shorted metal-ferroelectric-metal structure of Pca2_1 Hf0.5Zr0.5O2(001) with V-terminated VN(111) as top and bottom electrodes, 8 cation planes thick, ordered alloy, rock-salt VN strained to fit the film, abrupt single-domain model, polarization counted from cubic fluorite by r2SCAN+rVV10 (remark: not checked against measurements) -> E_z in the film (+z along the out-of-plane polarization) 2.7 MV/cm